According to HSE06 on r2SCAN geometries, the γ-line for a rigid shift of 1/3[1-100] on the (0001) plane of indium mononitride (InN) (P6_3mc) (glide set, 3% tensile strain normal to the slip plane, including the work done against the constant normal stress) (remark: not checked against measurements; the cell has little or no gap) has an unstable SFE with out-of-plane relaxation only of 1297 mJ/m² and a generalized stacking fault energy (GSFE) at the end of the slip path, relaxed only normal to the fault plane of 76.8 mJ/m².
At the HSE06 level, wurtzite Al0.67Sc0.33N with Zn on 2.08% of the cation sites and Ti on 2.08% of the cation sites (stress-free, one quasi-random Al30Sc16TiZnN48 cell, single domain) (remark: not checked against measurements) shows an elastic constant C11 of 310 GPa, an elastic constant C12 of 150 GPa, an elastic constant C13 of 133 GPa, an elastic constant C33 of 199 GPa and an elastic constant C44 of 103 GPa.
At the RPBE on r2SCAN geometries level, Zn migration by the vacancy mechanism in TiSi2 (Fddd) (on Si's site, paired with a vacancy of Si, axes a < b < c) (remark: the same calculation in r2SCAN missed its lab check) shows a diffusion activation energy at constant vacancy concentration of 0.64 eV.
According to HSE06 on r2SCAN geometries, a Ga atom (bonded to 4 O; 2.83 Å from the defect) at an O vacancy (charge +2; the missing O was bonded to 1 In and 2 Ga; nearest metals In at 2.5 Å, Ga at 2.6 Å, Ga at 2.8 Å, Zn at 3.3 Å and Zn at 3.3 Å) in a-InGaZnO4 at a low density of 4.75 g/cm³ (remark: such values missed their lab check; a learned potential made the glass) has a nuclear quadrupole coupling constant C_Q of ⁷¹Ga of -25.6 MHz.
At the one-shot HSE06 on r2SCAN+rVV10 orbitals and geometries level, a freestanding (001)-oriented film of GeO2 in the α-PbO2 structure (Pbcn, 4 cation layers thick) (pristine surface, indexed using lattice parameters 4.3, 5.3 and 4.8 Å) (remark: not checked against measurements; it may have no barrier to the lower form; only metastable) shows a surface energy per unit area (mean of both faces) of 1.5 J/m^2 and a relative energy E_rel (bulk P42/mnm rutile = 0) of 657.9 meV per cation.
At the HSE06 (relaxed in HSE06) level, the molecular O2 interstitial defect in amorphous GaZnO (Ga/Zn = 5/1) (next to a void, where at charge 0 it settles as molecular O2 in the triplet state, both O atoms lacking bonds to metal cations) (remark: a learned potential made the glass; not checked against measurements, and a related check on crystals missed; one site in one model) shows an effective correlation energy U of 0.04 eV.
At the BEEF-vdW on rev-vdW-DF2 geometries level, an ordered monolayer of the aminosilane C14H16F17NSi (O-H* + R-SiMe2(NMe2) → O-SiMe2R* + HNMe2, R = 1H,1H,2H,2H-perfluorodecyl) on hydroxylated α-Al2O3(0001) slab with 15.3 bridging OH per nm² of surface (Γ = 2.56 molecules nm⁻², 2/cell) (remark: this kind of calculation missed its lab check; such changes were mostly too negative) shows a work function shift ΔΦ on coating (vacuum-level step, excluding band bending) of 1.22 eV.
According to scalar-relativistic Hartree-Fock, a pair of neutral K atoms in vacuum (state: lowest found, energy reference: free atoms) (remark: not checked against measurements) has an interatomic potential energy U(r) at r = 3 Å of 0.670 eV and an interatomic potential energy U(r) at r = 3.25 Å of 0.411 eV.
According to r2SCAN+rVV10, Y-doped polar orthorhombic Hf0.5Zr0.5O2 (Pca2₁) with Y on 6.25% of cation sites and charge-compensating vacancies on 1.56% of O sites ((001) film, εxx = εyy = 0%, single SQS cell (Hf15Zr15Y2O63)) has an average Bader charge of Y of 2.24 e, an average Bader charge of Hf of 2.73 e, an average Bader charge of Zr of 2.69 e and an average Bader charge of O of -1.36 e.
At the optB88-vdW//rev-vdW-DF2 level, NH2 adsorbed on Rh(111) precovered with 6.0 NH per nm² (1.01 nm² cell) (remark: the same calculation in rev-vdW-DF2 missed its lab check on clean surfaces) shows a formation energy (reference species: NH3(g), H2(g)) of -0.03 eV and a change in E_ads with respect to the pristine surface (positive = less strongly bound) of 0.46 eV.
At the harmonic transition-state theory on rev-vdW-DF2 level, the decomposition of adsorbed AlF to Al and F adatoms over aluminum-terminated Al3Ta(110) (remark: this method missed its lab check on barriers) shows a log10(kf/s⁻¹) at 200 °C of 11.6, a log10(kf/s⁻¹) at 300 °C of 11.7, a log10(kf/s⁻¹) at 400 °C of 11.8, a log10(k_rev/s⁻¹) at 300 °C, per site at unit coverages of 10.4 and a common logarithm of the reaction probability per molecule striking the surface from the gas at 300 °C of 0.0.
According to ωB97M-V/SMD//B3LYP-D4, the second transition state in the aqueous cleavage of the B-O bond of [B(OH)2F-OSiH3]⁻ (a cluster model of borosilicate glass) by H3PO4 (3 further explicit waters, etchant at 1 mol/L, dissociative path; at this point: B-O forms) has an IAO partial charge of the central B of 0.99 e, an IAO charge on the leaving O of -0.91 e and a Wiberg index of the developing B···O bond of 0.24.
According to harmonic transition-state theory on RPBE//rev-vdW-DF2, *Ru(CH2CHCHCH2) → *Ru(CH2CHCHCH) + *H over Ru(0001) has a log10(kf/s⁻¹) at 200 °C of 8.9, a log10(kf/s⁻¹) at 300 °C of 9.6, a log10(kf/s⁻¹) at 400 °C of 10.1 and a log10(k_rev/s⁻¹) at 300 °C, per site at unit coverages of 7.6.
At the TASK level, a near-interface Si dangling bond with two C and one N back-bonds at nitrided SiO2 on 4H-SiC(11-20) (site 0.7 Å into 4H-SiC from slab interface 1) (remark: one site in one model; shallow levels aren't counted) shows a most stable defect charge state at the valence-band edge of 4H-SiC of 1 e and a q at EF = E_CBM (4H-SiC) of -1 e.
According to binary-encounter-Bethe (BEB) theory on Hartree-Fock orbitals with an ωB97M-V threshold, gaseous Co(O)H (name: hydridooxocobalt) (remark: not checked against measurements; Hartree-Fock's electronic state may differ from DFT's) has a total cross section for ionization by electron impact at 100 eV of 4.64 Å², a total cross section for ionization by electron impact at 200 eV of 4.12 Å², a total cross section for ionization by electron impact at 500 eV of 2.74 Å² and a total cross section for ionization by electron impact at 1000 eV of 1.77 Å².
According to optB88-vdW//rev-vdW-DF2, the reaction TiCp(NH)* → Ti(Cp)* + NH* on N/Ti-terminated TiN(100) (remark: the same calculation in rev-vdW-DF2 missed its lab check; the saddle has no imaginary mode on a rigid slab) has a transition-state energy relative to the adsorbed reactant of 2.43 eV.
According to r2SCAN, polar orthorhombic (Pca21) ZrO2 with Ca on 3.12% of the cation sites and compensating vacancies on 1.56% of the O sites ((111) film at -1% biaxial strain, one quasi-random Zr31CaO63 cell, uniform polarization reversal with the polar and spacer layers swapping roles) (remark: not checked against measurements) has an activation barrier for ferroelectric switching of 40.3 meV per formula unit, an energy of the polarization-reversed state with respect to the starting state, for a fixed dopant arrangement of 22.0 meV per formula unit and a half the switched polarization along c of 48.8 μC/cm2.
At the ωB97M-V//ωB97X-D3(BJ) level, the breakup of the free negative ion Sn(CF3)⁻ into CF3 and a singly charged tin anion (remark: not checked against measurements) shows a ΔE of dissociation at 0 K of 2.89 eV.
At the r2SCAN+rVV10 level, the reaction Al-O + HF → Al-F + H-O of one molecule with one Al-O bond in amorphous Zr2Al2O7 network (one 1.76 Å bond screened for low product energy, nearest neighbours 4 O for the attacked Al and 3 Al for the leaving O, whose remaining bonds lie 116° and 141° from this one) (remark: a learned potential made the glass; other bonds change too; the molecule splits at another bond first; the attacked bond doesn't fully break) shows a zero-point energy correction to the reaction energy (relative to the free gas and the empty glass) of 0.13 eV.
At the HSE06 (relaxed in HSE06) level, F on O's site in amorphous In-Zn oxide (In:Zn = 1:5) (at an O site originally bonded to Zn at 1.95 Å, Zn at 1.96 Å, Zn at 1.96 Å, Zn at 2.01 Å) (remark: a learned potential made the glass; not checked against measurements; one site in one model; includes a lasting rearrangement of the glass) shows an Ec − ε(+/-) of -1.33 eV.
At the r2SCAN+rVV10 level, Pca2_1 ZrO2:La with 6.25% La on the cation sublattice and 1.56% compensating plus 1.56% uncompensated V_O on the O sublattice (stress-free, one Zr30La2O62 SQS, homogeneous ferroelectric reversal, oxygen shifting across the cation planes via the Pbcm phase) (remark: not checked against measurements; an electronic state is unsure) shows a half the switched polarization along c of 69.2 μC/cm2.
At the LDA level, KTaO3 crystallized in a perovskite lattice (pseudomorphic (001) layer, equibiaxial strain -3%, crystal symmetry I4cm, pseudocubic axis convention a ≤ b) (remark: not checked against measurements; functionals give different space groups) shows a site-averaged Ta polar displacement δa of 0.000 angstrom, an average Ta polar off-centering along b of 0.000 angstrom and a mean polar displacement Δ_Ta along c of 0.161 angstrom.
According to harmonic transition-state theory on RPBE//rev-vdW-DF2, CHCHCHCHC(a) → CHCHCHC(a) + CH(a), NiAl(110), Al/Ni termination has a log10(kf/s⁻¹) at 200 °C of -4.6, a log10(kf/s⁻¹) at 300 °C of -1.6, a log10(kf/s⁻¹) at 400 °C of 0.5 and a log10(k_rev/s⁻¹) at 300 °C, per site at unit coverages of 3.3.
According to ωB97M-V/C-PCM//B3LYP-D4 with no outer waters and a literature proton hydration energy, H⁺ release by C10H17N2O8⁺ in water to form its conjugate base C10H16N2O8 (ligand, in any protonation state: ethylenediaminetetraacetate) (remark: the same calculation in ωB97M-V/SMD missed its lab check) has an acid ionization constant (pK_a) at 25 °C of -0.8.